Simulation summary

WC run on WMo (R-3m) (remark: doubtful: the k-mesh, or the interpolation on it, may be too coarse) finished: average DOS within approximately ±0.2 eV of the Fermi level = 0.778 states/eV per atom, average Fermi velocity = 6.773 10⁵ m/s
DFT (PBE) run on NaV2S4 (#10) finished: average DOS within approximately ±0.2 eV of the Fermi level = 0.607 states/eV per atom, degree of spin polarisation around EF = -9.06 %, maximum site-projected spin moment = 0.872 Bohr magnetons
DFT (PBEsol) run on ordered Ta0.5Nb0.5Al3 (#123), (001) biaxial strain, ε = -0.5% finished: average DOS within approximately ±0.2 eV of the Fermi level = 0.131 states/eV per atom, strain energy = 0.910 meV atom⁻¹, mean in-plane stress (negative in compression) = -1.765 GPa
r2SCAN meta-GGA run on titanium (Ti) (#191), external pressure of 2 GPa finished: average DOS within approximately ±0.2 eV of the Fermi level = 0.795 states/eV per atom, average Fermi velocity = 2.303 10⁵ m/s
DFT (PBEsol) run on indium mononitride (InN) (#187) (remark: doubtful) finished: average DOS within approximately ±0.2 eV of the Fermi level = 0.171 states/eV per atom
PW91 run on Sc2CoSiN4 (#187) finished: average DOS within approximately ±0.2 eV of the Fermi level = 0.769 states/eV per atom, degree of spin polarisation around EF = -15.19 %, maximum site-projected spin moment = 1.195 Bohr magnetons
DFT-LDA run on ZrTi2VSi4 (#25), external pressure of 16 GPa finished: average DOS within approximately ±0.2 eV of the Fermi level = 0.583 states/eV per atom
DFT-LDA run on ordered Sn0.25Si0.25Ge0.5 (#160) finished: average DOS within approximately ±0.2 eV of the Fermi level = 0.032 states/eV per atom